Relaxed structures from a DFT study of Be on C's site next to Mg on C's site in C (Fd-3m)

They can include metastable forms and reference structures, such as a clean host or a free molecule. Learned potentials proposed many of the starting structures, and made any amorphous part.

A periodic cell (BeC254Mg, net moment 2 μB), relaxed in HSE06:
256
Lattice="-7.0907 7.0907 7.0907 7.0907 -7.0907 7.0907 7.0907 7.0907 -7.0907" pbc="T T T"
C 6.203 6.201 -6.2
C 7.089 5.318 -5.316
C 5.317 7.091 -5.316
C 6.203 4.431 -4.431
C 4.432 6.205 -4.431
C 3.547 3.545 -3.546
C 7.087 3.546 -3.545
C 5.317 5.318 -3.546
C 3.548 7.094 -3.545
C 2.663 2.661 -2.658
C 4.432 4.429 -2.662
C 7.969 4.435 -2.657
C 2.665 6.209 -2.661
C 6.202 6.205 -2.661
C 4.432 7.978 -2.661
C 2.659 9.749 -2.66
C 9.727 2.665 -2.641
C 3.547 1.773 -1.772
C 7.086 1.773 -1.771
C 5.317 3.542 -1.776
C 8.841 3.549 -1.754
C 1.781 3.552 -1.771
C 3.547 5.315 -1.779
C 7.086 5.319 -1.774
C 5.317 7.09 -1.776
C 3.545 8.863 -1.775
C 1.772 10.634 -1.773
C 10.61 1.763 -1.747
C 2.663 0.887 -0.883
C 6.202 0.888 -0.887
C 9.729 0.889 -0.867
C 0.91 2.667 -0.862
C 4.432 2.658 -0.886
C 7.965 2.658 -0.876
C 2.663 4.433 -0.886
C 6.201 4.426 -0.891
C 0.886 6.208 -0.886
C 4.432 6.194 -0.898
C 2.655 7.975 -0.894
C 0.003 -0.003 0.007
C 3.547 0.001 0.001
C 7.089 0.004 0
C 10.629 -0.002 0.009
C 1.784 1.775 0.012
C 5.317 1.773 0
C 8.851 1.772 0.012
C 3.547 3.544 0.001
C 7.084 3.543 0.003
C 0.001 3.552 0.009
C 1.771 5.316 -0.001
C 5.318 5.306 -0.012
C 3.541 7.072 -0.022
C 1.754 8.863 -0.018
C -0.001 10.634 0.001
C 2.66 -0.887 0.888
C 6.206 -0.879 0.883
C 9.748 -0.886 0.891
C 0.889 0.887 0.891
C 4.432 0.887 0.887
C 7.972 0.889 0.893
C 11.52 0.886 0.891
C -0.886 2.661 0.891
C 2.665 2.659 0.893
C 6.201 2.658 0.889
C 9.747 2.659 0.89
C 0.886 4.433 0.891
C 4.431 4.429 0.884
C 7.976 4.427 0.886
C -0.889 6.209 0.893
C 2.655 6.198 0.883
C 6.202 6.186 0.866
C 0.878 7.975 0.883
C 4.425 7.959 0.864
C -0.888 9.749 0.887
C 2.647 9.743 0.875
C 0.887 11.521 0.888
C 5.327 7.066 1.747
C 3.431 8.76 1.659
C 3.548 -1.771 1.776
C 7.109 -1.751 1.769
C 10.637 -1.773 1.775
C 1.772 0.001 1.775
C 5.318 0.003 1.773
C 8.866 0.006 1.775
C 0 1.773 1.775
C 3.548 1.773 1.776
C 7.087 1.773 1.776
C 10.636 1.774 1.775
C -1.774 3.545 1.775
C 1.773 3.544 1.775
C 5.316 3.543 1.773
C 8.864 3.543 1.774
C -0.007 5.315 1.775
C 3.544 5.314 1.772
C 7.092 5.309 1.767
C -1.774 7.094 1.776
C 1.75 7.072 1.769
C -0.003 8.863 1.773
C -1.774 10.633 1.776
C 1.771 10.633 1.776
C 9.752 -2.657 2.66
C 2.647 -2.647 2.666
C 6.222 -2.637 2.653
C 0.878 -0.878 2.66
C 4.431 -0.883 2.659
C 7.987 -0.874 2.66
C -0.889 0.888 2.66
C 2.659 0.887 2.66
C 6.203 0.888 2.66
C 9.752 0.89 2.66
C -2.659 2.658 2.66
C 0.886 2.658 2.66
C 4.432 2.658 2.66
C 7.976 2.658 2.66
C -0.89 4.429 2.66
C 2.656 4.429 2.66
C 6.205 4.428 2.657
C -2.659 6.205 2.66
C 0.874 6.194 2.66
C 4.429 6.2 2.657
C -0.889 7.978 2.66
C 2.636 7.959 2.653
C -2.659 9.749 2.66
C 0.883 9.75 2.659
C 1.754 -1.755 3.546
C 5.317 -1.764 3.545
C 8.875 -1.761 3.546
C -0.005 0.004 3.545
C 3.545 0.003 3.546
C 7.091 0.004 3.545
C -1.774 1.773 3.545
C 1.772 1.773 3.545
C 5.317 1.773 3.545
C 8.863 1.774 3.545
C -3.543 3.543 3.545
C -0.004 3.542 3.545
C 3.545 3.543 3.544
C 7.09 3.543 3.545
C -1.774 5.318 3.545
C 1.76 5.306 3.546
C 5.315 5.311 3.543
C -3.544 7.091 3.545
C -0.005 7.09 3.545
C -1.774 8.864 3.545
C 1.764 8.864 3.545
C 7.115 -3.52 3.555
C 3.431 -3.431 3.649
C 3.519 7.066 3.555
C 7.995 -2.639 4.43
C 2.655 -0.879 4.434
C 6.205 -0.882 4.433
C 0.885 0.888 4.43
C 4.432 0.888 4.431
C 7.976 0.888 4.43
C -0.888 2.658 4.43
C 2.661 2.658 4.429
C 6.202 2.658 4.43
C -2.659 4.431 4.431
C 0.881 4.426 4.429
C 4.429 4.428 4.433
C 7.98 4.427 4.431
C -4.428 6.201 4.431
C -0.889 6.205 4.43
C 2.638 6.186 4.43
C 6.204 6.182 4.432
C -2.659 7.979 4.43
C 0.881 7.976 4.433
C -0.889 9.749 4.431
C 6.266 -4.337 4.494
C 4.425 -2.637 4.45
C 4.337 7.915 4.494
C 5.327 -3.52 5.343
C 3.541 -1.751 5.337
C 7.093 -1.765 5.321
C 1.772 0.004 5.317
C 5.317 0.004 5.319
C 8.862 0.001 5.314
C 0.001 1.773 5.314
C 3.548 1.773 5.315
C 7.086 1.773 5.314
C -1.773 3.546 5.315
C 1.775 3.543 5.312
C 5.317 3.543 5.318
C -3.544 5.318 5.317
C -0.002 5.319 5.314
C 3.539 5.309 5.32
C 7.093 5.312 5.321
C -5.312 7.088 5.321
C -1.774 7.095 5.314
C 1.764 7.088 5.321
C 7.126 -5.289 5.354
C 5.289 7.055 5.354
C 6.204 -6.205 6.227
C 4.429 -4.43 6.209
C 2.655 -2.656 6.211
C 6.202 -2.639 6.223
C 0.886 -0.887 6.201
C 4.432 -0.874 6.215
C -0.886 0.885 6.2
C 2.665 0.889 6.2
C 6.202 0.888 6.204
C -2.659 2.659 6.202
C 0.896 2.658 6.193
C 4.432 2.658 6.204
C 7.969 2.658 6.197
C -4.43 4.43 6.205
C -0.885 4.435 6.197
C 2.658 4.427 6.204
C 6.203 4.427 6.208
C -6.203 6.203 6.206
C -2.658 6.212 6.197
C 0.882 6.204 6.205
C 4.423 6.18 6.229
C 5.315 -5.315 7.098
C 3.544 -3.544 7.095
C 1.771 -1.772 7.093
C 5.318 -1.761 7.103
C 0.002 -0.003 7.083
C 3.547 0.006 7.094
C 7.086 0.001 7.09
C -1.774 1.773 7.082
C 1.784 1.772 7.079
C 5.317 1.774 7.091
C -3.543 3.542 7.09
C 0.018 3.549 7.069
C 3.546 3.543 7.092
C -5.317 5.316 7.093
C -1.773 5.336 7.073
C 1.774 5.319 7.09
C 5.315 5.306 7.103
C 4.431 -2.657 7.98
C 2.663 -0.886 7.976
C 0.905 0.889 7.957
C 4.432 0.89 7.98
C -0.869 2.665 7.955
C 2.662 2.659 7.975
C -2.652 4.443 7.966
C 0.892 4.435 7.974
C 4.432 4.425 7.984
C -1.67 3.66 8.749
C 0.025 1.763 8.838
C 3.547 -1.773 8.865
C 1.781 -0.002 8.857
C 3.547 1.774 8.864
C 1.776 3.547 8.862
C 0.91 -0.911 9.742
C -0.825 0.824 9.655
C 2.663 0.886 9.748
C 0.89 2.661 9.748
C 2.665 -2.665 9.75
Mg -2.328 2.327 10.082
C 1.784 -1.785 10.634
C 0.035 -0.036 10.608
C 1.779 1.776 10.633
Be -1.234 1.234 11.175
C 0.908 0.886 11.523

A periodic cell (BeC254Mg, charge -1, net moment 1 μB), relaxed in HSE06:
256
Lattice="-7.0907 7.0907 7.0907 7.0907 -7.0907 7.0907 7.0907 7.0907 -7.0907" pbc="T T T"
C 7.089 5.319 -5.317
C 6.202 4.432 -4.43
C 9.736 4.435 -4.408
C 7.08 3.545 -3.534
C 10.641 3.538 -3.534
C 5.317 5.316 -3.547
C 8.847 5.319 -3.523
C 2.66 2.662 -2.659
C 6.199 2.664 -2.656
C 9.75 2.657 -2.652
C 4.43 4.432 -2.66
C 6.205 6.2 -2.659
C 4.439 7.953 -2.683
C 7.968 4.431 -2.647
C 3.546 1.78 -1.777
C 7.091 1.778 -1.772
C 10.637 1.768 -1.766
C 1.777 3.547 -1.768
C 5.315 3.547 -1.771
C 8.863 3.545 -1.768
C 3.545 5.317 -1.773
C 7.088 5.316 -1.767
C 5.324 7.082 -1.774
C 3.575 8.83 -1.806
C 2.659 0.893 -0.889
C 6.207 0.897 -0.892
C 9.75 0.886 -0.883
C 13.29 0.889 -0.882
C 0.887 2.661 -0.884
C 4.431 2.662 -0.887
C 7.978 2.661 -0.885
C 2.661 4.431 -0.884
C 6.202 4.431 -0.884
C 4.433 6.201 -0.887
C 2.66 7.957 -0.886
Be 3.034 10.128 -0.508
C 3.55 0.011 -0.008
C 7.105 0.018 0.002
C 10.635 -0.002 0.002
C 1.772 1.778 -0.001
C 5.318 1.776 -0.002
C 8.868 1.777 0.002
C 0 3.546 0
C 3.546 3.547 0
C 7.09 3.546 0.001
C 1.773 5.316 0
C 5.318 5.316 0.001
C 3.549 7.085 0.004
C 1.743 8.83 0.029
C -0.004 10.639 0.003
C 2.645 -0.863 0.89
C 13.293 -0.885 0.887
C 0.877 0.899 0.886
C 4.432 0.889 0.884
C 7.984 0.895 0.883
C 11.521 0.886 0.886
C 2.66 2.661 0.885
C 6.203 2.66 0.885
C 9.752 2.661 0.886
C 0.887 4.431 0.885
C 4.431 4.431 0.886
C 7.977 4.431 0.886
C 2.659 6.2 0.888
C 6.206 6.201 0.887
C 0.865 7.954 0.894
C 4.433 7.973 0.89
C 0.886 11.524 0.888
C 2.604 9.689 0.986
C 1.756 0.022 1.774
C 5.316 -0.001 1.765
C 8.86 -0.001 1.77
C 12.408 -0.001 1.771
C -0.003 1.779 1.77
C 3.546 1.776 1.772
C 7.09 1.773 1.77
C 10.636 1.772 1.771
C 1.776 3.546 1.769
C 5.316 3.546 1.77
C 8.864 3.546 1.771
C -0.001 5.316 1.771
C 3.547 5.316 1.773
C 7.09 5.317 1.771
C 1.772 7.081 1.779
C 5.319 7.086 1.775
C 3.54 8.836 1.806
C -0.007 8.863 1.778
C 1.752 10.626 1.799
C 3.432 -1.653 1.893
C 0.882 -0.883 2.662
C 4.427 -0.878 2.668
C 7.969 -0.892 2.654
C 11.521 -0.893 2.653
C -0.885 0.886 2.655
C 2.658 0.894 2.662
C 6.201 0.884 2.655
C 9.749 0.882 2.655
C 0.891 2.662 2.653
C 4.431 2.66 2.658
C 7.974 2.66 2.655
C -0.885 4.432 2.655
C 2.663 4.431 2.656
C 6.199 4.431 2.654
C 0.887 6.201 2.659
C 4.432 6.2 2.662
C -0.89 7.979 2.658
C 2.662 7.956 2.681
C 6.207 7.967 2.666
C 4.454 9.712 2.7
C 0.87 9.753 2.679
C 10.635 -3.543 3.543
C 5.316 -1.78 3.544
C 8.86 -1.775 3.544
C -0.001 0.001 3.546
C 7.087 -0.003 3.542
C 10.638 -0.012 3.533
C -1.766 1.771 3.537
C 1.774 1.777 3.546
C 5.317 1.773 3.545
C 8.861 1.77 3.54
C 0.012 3.545 3.533
C 3.546 3.545 3.545
C 7.08 3.548 3.534
C -1.771 5.321 3.54
C 1.779 5.315 3.541
C 5.316 5.316 3.546
C 0.001 7.093 3.541
C 7.092 7.087 3.547
C -1.776 8.875 3.537
C 7.105 -3.544 3.563
C 3.547 0.017 3.562
C 3.545 7.076 3.561
C 5.316 8.832 3.58
C 1.771 8.86 3.554
C 6.207 -4.437 4.442
C 4.432 -2.661 4.435
C 7.984 -2.663 4.441
C 2.658 -0.884 4.439
C 6.201 -0.89 4.43
C 9.749 -0.891 4.427
C 0.889 0.887 4.432
C 4.431 0.894 4.439
C 7.975 0.884 4.43
C -0.867 2.663 4.414
C 2.659 2.661 4.434
C 6.201 2.66 4.429
C 9.751 2.659 4.412
C -2.657 4.436 4.427
C 0.898 4.434 4.42
C 4.431 4.43 4.433
C 7.956 4.439 4.409
C -0.883 6.211 4.422
C 2.661 6.197 4.437
C 6.201 6.203 4.434
C -2.657 7.998 4.412
C 0.886 7.977 4.435
C 4.433 7.958 4.453
C 7.091 -5.317 5.323
C 5.318 -3.547 5.322
C 3.546 -1.774 5.321
C 7.09 -1.775 5.318
C 1.774 0.001 5.322
C 5.317 -0.001 5.318
C 8.861 -0.005 5.315
C 0.006 1.771 5.317
C 3.546 1.777 5.322
C 7.087 1.77 5.316
C -1.746 3.54 5.294
C 1.773 3.546 5.318
C 5.317 3.545 5.318
C 8.833 3.575 5.285
C 0.019 5.319 5.297
C 3.544 5.313 5.323
C 7.084 5.323 5.317
C -3.551 5.352 5.291
C -1.775 7.125 5.287
C 1.775 7.09 5.32
C 5.315 7.082 5.33
C -2.563 2.597 6.143
C -4.486 4.531 6.143
C 4.431 -4.432 6.207
C 2.66 -2.66 6.206
C 6.203 -2.66 6.205
C 0.891 -0.892 6.207
C 4.431 -0.887 6.205
C 7.974 -0.89 6.205
C -0.867 0.868 6.208
C 2.659 0.888 6.206
C 6.201 0.884 6.205
C 0.884 2.662 6.207
C 4.43 2.661 6.206
C 7.96 2.66 6.205
C 2.658 4.43 6.206
C 6.202 4.433 6.205
C -0.871 4.456 6.183
C -2.637 6.245 6.167
C 0.891 6.208 6.202
C 4.431 6.199 6.211
C -1.695 5.438 6.98
C 7.08 -7.079 7.091
C 5.315 -5.316 7.092
C 3.546 -3.545 7.092
C 1.776 -1.776 7.091
C 5.316 -1.775 7.091
C 0.012 -0.012 7.091
C 3.546 0 7.09
C 7.08 -0.011 7.093
C -1.746 1.749 7.085
C 1.773 1.773 7.091
C 5.317 1.773 7.091
C -0.006 3.55 7.095
C 3.544 3.546 7.091
C -5.339 5.344 7.081
C 1.77 5.318 7.091
C 5.316 5.316 7.093
Mg -2.932 4.121 7.666
C 6.202 -4.429 7.977
C 4.431 -2.66 7.976
C 2.663 -0.889 7.976
C 6.199 -0.892 7.976
C 0.898 0.874 7.979
C 4.431 0.888 7.976
C -0.871 2.638 8.001
C 2.658 2.661 7.976
C 6.202 2.659 7.978
C 0.88 4.432 7.977
C 4.43 4.431 7.976
C -0.884 6.216 7.954
C 2.657 6.203 7.977
C 5.318 -3.544 8.861
C 3.547 -1.773 8.861
C 1.779 -0.004 8.86
C 5.316 0 8.861
C 0.019 1.752 8.864
C 3.544 1.778 8.858
C 1.77 3.546 8.863
C 5.316 3.548 8.862
C -0.014 5.311 8.856
C 3.544 5.315 8.86
C -1.695 3.435 8.984
C 4.433 -4.432 9.746
C 2.659 -2.657 9.746
C 0.887 -0.886 9.746
C 4.432 -0.883 9.745
C 2.661 0.892 9.742
C 4.431 2.666 9.744
C 2.657 4.431 9.748
C 0.89 2.656 9.753
C -0.884 4.409 9.761
C 3.549 -3.541 10.63
C 1.772 -1.766 10.627
C 3.545 0.015 10.621
C 1.775 1.775 10.635
C 2.662 -0.865 11.502
C 0.886 0.89 11.522
C 1.771 0.009 12.405
C 0.87 -0.866 13.298

A periodic cell (BeC254Mg, charge -2), relaxed in HSE06:
256
Lattice="-7.0907 7.0907 7.0907 7.0907 -7.0907 7.0907 7.0907 7.0907 -7.0907" pbc="T T T"
C 6.205 6.205 -6.204
C 7.092 5.319 -5.319
C 5.318 7.093 -5.319
C 4.434 6.205 -4.434
C 5.327 5.316 -3.555
C 7.091 3.547 -3.545
C 8.86 5.319 -3.546
C 6.206 2.66 -2.656
C 9.745 2.665 -2.654
C 4.451 4.425 -2.679
C 7.976 4.433 -2.658
C 6.207 6.205 -2.662
C 4.433 7.979 -2.661
C 7.093 1.78 -1.761
C 10.631 1.773 -1.77
C 5.325 3.539 -1.772
C 8.862 3.549 -1.768
C 3.572 5.287 -1.8
C 7.091 5.318 -1.772
C 5.321 7.092 -1.774
C 3.546 8.867 -1.774
C 1.772 10.637 -1.772
C 2.657 0.883 -0.884
C 6.21 0.882 -0.882
C 9.747 0.885 -0.884
C 4.449 2.638 -0.881
C 7.976 2.664 -0.88
C 11.514 2.656 -0.89
C 2.714 4.328 -0.941
C 6.206 4.43 -0.885
C 4.446 6.202 -0.884
C 7.977 6.202 -0.883
C 2.656 7.992 -0.884
C 0.884 9.752 -0.885
C 2.656 11.523 -0.883
Be 2.246 5.792 -0.474
C 0 0 0
C 1.771 1.77 0.001
C 5.33 1.758 0.001
C 8.863 1.773 0.003
C 12.392 1.757 0.004
C 3.568 3.513 -0.004
C 7.092 3.546 0.004
C 5.321 5.314 0.005
C 8.862 5.317 0.002
C 3.572 7.118 0.031
C 1.768 8.867 0.005
C 0 10.638 0.004
C 1.771 12.408 0.002
Mg 1.142 4.688 0.63
C 0.887 0.889 0.885
C 4.448 0.867 0.89
C 7.978 0.885 0.887
C 11.513 0.877 0.883
C 2.689 2.628 0.914
C 6.207 2.656 0.888
C 9.75 2.66 0.886
C 4.432 4.428 0.89
C 7.977 4.432 0.887
C 6.206 6.204 0.888
C 0.882 7.978 0.89
C 4.451 7.997 0.894
C 2.658 9.752 0.888
C 0.886 11.523 0.887
C 2.714 6.26 0.99
C 10.635 -1.773 1.773
C 1.772 0 1.773
C 5.325 -0.011 1.77
C 8.863 -0.001 1.773
C 3.572 1.742 1.77
C 0.008 1.785 1.765
C 7.092 1.772 1.772
C 10.637 1.774 1.771
C 5.321 3.542 1.776
C 8.863 3.547 1.771
C -1.761 3.554 1.765
C 3.568 5.322 1.806
C 7.092 5.315 1.772
C 1.776 7.114 1.806
C 5.325 7.091 1.779
C -0.004 8.867 1.776
C 3.545 8.871 1.779
C -1.774 10.638 1.772
C 1.769 10.638 1.772
C 1.899 3.442 1.876
C -0.104 5.445 1.876
C 0.886 -0.885 2.658
C 4.427 -0.891 2.653
C 7.975 -0.887 2.657
C -0.881 0.893 2.653
C 2.662 0.878 2.663
C 6.205 0.884 2.657
C 9.749 0.889 2.656
C -2.653 2.665 2.653
C 0.914 2.656 2.663
C 4.44 2.653 2.665
C 7.978 2.664 2.655
C 2.689 4.405 2.69
C 6.207 4.43 2.662
C -0.89 4.46 2.663
C 0.859 6.235 2.69
C 4.449 6.199 2.68
C 7.976 6.198 2.655
C -0.893 7.986 2.665
C 2.653 7.995 2.68
C 0.884 9.753 2.662
C -0.882 11.524 2.655
C 2.652 11.522 2.655
C 5.303 -1.774 3.533
C 8.858 -1.777 3.542
C 0.001 0.002 3.545
C 3.543 -0.004 3.546
C 7.084 0 3.539
C 10.637 0.002 3.543
C -1.769 1.777 3.541
C 5.321 1.771 3.548
C 8.861 1.782 3.536
C -3.544 3.547 3.545
C 7.092 3.546 3.546
C 0.008 3.554 3.534
C 1.771 5.317 3.548
C 8.863 5.316 3.545
C 7.093 7.08 3.539
C -1.775 8.867 3.548
C 5.315 8.861 3.542
C 3.534 10.639 3.539
C 1.768 1.757 3.562
C 3.572 3.548 3.576
C -1.789 5.314 3.562
C 5.33 5.317 3.56
C 0.002 7.118 3.576
C 3.546 7.092 3.554
C 1.771 8.876 3.56
C 4.412 -2.662 4.415
C 7.973 -2.663 4.431
C 2.656 -0.889 4.434
C 6.183 -0.891 4.414
C 9.747 -0.889 4.417
C 0.89 0.877 4.441
C 4.428 0.885 4.433
C 7.969 0.907 4.412
C -0.881 2.665 4.425
C 2.662 2.656 4.44
C 6.205 2.662 4.435
C 9.749 2.662 4.429
C -2.669 4.436 4.441
C 0.887 4.433 4.429
C 7.978 4.431 4.433
C -4.435 6.202 4.434
C -0.89 6.208 4.44
C 2.657 6.203 4.435
C 6.21 6.2 4.437
C -2.661 7.974 4.433
C 4.43 7.976 4.435
C 4.448 4.429 4.451
C 0.883 7.994 4.451
C 8.867 -3.578 5.296
C 5.287 -3.543 5.291
C 3.54 -1.773 5.316
C 7.057 -1.769 5.296
C 1.77 -0.005 5.324
C 5.309 0.001 5.317
C 8.832 0.027 5.291
C 0.001 1.774 5.317
C 3.543 1.773 5.323
C 7.084 1.78 5.318
C -1.772 3.547 5.317
C 1.772 3.546 5.319
C 5.325 3.548 5.33
C -3.551 5.316 5.324
C 0 5.318 5.319
C 3.547 5.317 5.323
C 7.094 5.317 5.323
C -1.773 7.089 5.323
C 1.771 7.093 5.323
C 5.317 7.087 5.32
C -3.545 8.855 5.317
C 7.873 -0.831 6.149
C 7.949 -4.462 6.174
C 2.657 -2.658 6.206
C 6.173 -2.686 6.174
C 4.428 -0.888 6.206
C -0.884 0.889 6.205
C 2.656 0.885 6.207
C 6.183 0.904 6.21
C -2.657 2.662 6.205
C 0.886 2.66 6.204
C 4.427 2.665 6.209
C -0.886 4.432 6.204
C 2.657 4.433 6.206
C 6.209 4.432 6.211
C -6.204 6.203 6.206
C -2.661 6.202 6.207
C 0.887 6.203 6.206
C 4.429 6.202 6.207
C 6.201 7.969 6.201
C 6.987 -3.649 6.964
C 3.544 -3.545 7.091
C 5.315 -1.774 7.092
C 0 -0.001 7.091
C 3.54 0.002 7.092
C 7.057 0.023 7.087
C -1.764 1.782 7.093
C 1.77 1.773 7.09
C 5.303 1.785 7.092
C -3.547 3.546 7.091
C 0.001 3.547 7.09
C 3.54 3.549 7.092
C -1.773 5.316 7.09
C 1.771 5.317 7.092
C 5.318 5.319 7.093
C -3.544 7.086 7.092
C 0.003 7.086 7.092
C 3.539 7.086 7.094
C 6.2 -4.435 7.95
C 4.434 -2.658 7.976
C 2.657 -0.888 7.977
C 6.173 -0.856 8.004
C 0.885 0.885 7.976
C 4.412 0.904 7.981
C -0.882 2.664 7.976
C 2.652 2.664 7.978
C 6.201 2.662 7.979
C -2.661 4.431 7.976
C 0.886 4.432 7.977
C 4.43 4.433 7.978
C -4.434 6.203 7.977
C -0.882 6.198 7.978
C 2.656 6.202 7.977
C 3.544 -1.772 8.863
C 1.771 -0.004 8.86
C 5.287 0.028 8.861
C 0 1.772 8.862
C 3.534 1.78 8.861
C -1.774 3.546 8.862
C 1.769 3.546 8.862
C -3.55 5.317 8.86
C 0 5.315 8.862
C 2.659 -2.659 9.749
C -0.884 0.884 9.749
C 2.654 0.882 9.744
C -2.662 2.662 9.749
C 0.884 2.656 9.747
C 4.429 2.66 9.747
C -0.89 4.43 9.747
C 2.658 4.43 9.748
C 4.423 -0.882 9.753
C 3.541 -0.002 10.636
C 1.771 1.758 10.624
C -0.004 3.542 10.633
C 3.545 3.539 10.629
C 0.883 0.867 11.506
C 2.653 2.638 11.505
C -0.893 2.653 11.513
C 1.771 -0.005 12.407
C 0.002 1.742 12.381
